Task: estimate the PBEsol result for PtIrRuMo3 [Amm2] (ε_[001] = +1.2%, uniaxial) (remark: doubtful).
Answer: energy relative to the unstrained cell 2.296 meV/atom

Q: What does WC give for cubic antiperovskite SnBa3O (ε_[001] = -1.5%, uniaxial) (remark: without LO-TO splitting)?
A: The top optical phonon is 206 cm-1.